Calculated properties

r²SCAN+U run on Sr2AlWO6 in I4/mmm finished: phonon cutoff frequency = 876 cm^-1, first moment of the normalized phonon density of states = 343 cm^-1, Debye characteristic temperature from the first moment of the phonon spectrum = 657 K, largest phonon band gap = 55 cm^-1, ZPVE = 63.7 meV per atom, specific heat cv at 298 K = 0.403 J g⁻¹ K⁻¹
HSE06+SOC run on In2SnS in I-42d, electron carriers finished: Seebeck coefficient at 900 K and a carrier concentration of 1e+18 cm⁻³ = -124 μV K⁻¹, Seebeck coefficient at 900 K and a carrier concentration of 1e+19 cm⁻³ = -106 μV K⁻¹
HSE run on Ba2ScGaTe5 in Cmc2_1 finished: high-frequency dielectric constant = 7.54, refractive index n = 2.75, Δn = 0.194, below-bandgap Fresnel reflectance = 0.217, electronic polarizability volume = 50.4 Å³ per formula unit
r²SCAN run on ordered CuAlSe0.5S1.5 in C2, at 600 kelvin finished: median phonon MFP for thermal transport = 83 nm, median group velocity vg of the heat carriers = 2.9 km/s, median relaxation time τ of the heat carriers = 27 ps
r²SCAN run on MgGeAs2 in I-42d finished: εs = 12
r²SCAN run on BiMg2ScO6 in R3, at 600 kelvin finished: phonon frequency below which 50% of the heat is carried = 63 cm^-1, phonon frequency below which 90% of the heat is carried = 126 cm^-1
r²SCAN+SOC run on Pb8Zn(BO3)6 in R-3, positive charge carriers (holes) finished: Seebeck coefficient at room temperature and a carrier concentration of 1e+18 cm⁻³ = 665 μV K⁻¹, Seebeck coefficient at room temperature and a carrier concentration of 1e+19 cm⁻³ = 467 μV K⁻¹, Seebeck coefficient at room temperature and a carrier concentration of 1e+20 cm⁻³ = 272 μV K⁻¹, Seebeck coefficient at room temperature and a carrier concentration of 1e+21 cm⁻³ = 98 μV K⁻¹
r²SCAN+SOC run on Sr2GeO4 in P2_1/c, electron carriers finished: Seebeck coefficient at 900 K and a carrier concentration of 1e+18 cm⁻³ = -523 μV K⁻¹, Seebeck coefficient at 900 K and a carrier concentration of 1e+19 cm⁻³ = -327 μV K⁻¹, Seebeck coefficient at 900 K and a carrier concentration of 1e+20 cm⁻³ = -148 μV K⁻¹
r²SCAN run on Ho2Pd2Pb in P4/mbm finished: superconducting Tc at mu* = 0.10 in the absence of 4f moments = 0.37 K, superconducting Tc at mu* = 0.16 in the absence of 4f moments = 0.00 K
r²SCAN+rVV10 run on InP2S6 in R3 (remark: without LO-TO splitting) finished: highest optical phonon frequency at Γ = 568 cm^-1
r²SCAN+U and HSE06 run on ZnCr2TiO6 in R3 finished: high-frequency dielectric constant = 5.05, ionic permittivity = 10.4, refractive index n = 2.25, Δn = 0.061, below-bandgap Fresnel reflectance = 0.147, electronic polarizability volume = 13.7 Å³ per formula unit
r²SCAN run on CoSF in P2/m, at 600 kelvin finished: phonon frequency below which 50% of the heat is carried = 90 cm^-1, phonon frequency below which 90% of the heat is carried = 211 cm^-1